Computed values

Compound  System  Method  Remark  Initial-state part of the N 1s shift (relative to N bonded to 2 C in gaseous pyridine) [eV]
Si0.5Ge0.5(100)-(2×1), with one Cl on each dimer atom  N atom (bonded to 2 C, and to Ge of the surface) of intact adsorbed pyridine, coverage 0.82 per nm²  r²SCAN ΔSCF on r²SCAN+rVV10 geometries  not checked against measurements; one random arrangement of the alloy; a bond of the surface opens  4.04